First-principles data

Calculations on an O vacancy near the interface of SiO2 on Si3N4 (model 2) (d = 5.4 Å from interface 1 into a-SiO2, local coordination 2 × Si) with HSE06 (remark: one site in one model; its rebonding leaves an atom further out short of a bond; this method missed its lab check) yield a transition level above valence band of amorphous Si3N4 (+2/0) of 0.26 eV, a transition level below conduction band of amorphous Si3N4 (+2/0) of 4.19 eV, a transition level above valence band of amorphous SiO2 (+2/0) of 2.94 eV and a transition level below conduction band of amorphous SiO2 (+2/0) of 4.53 eV.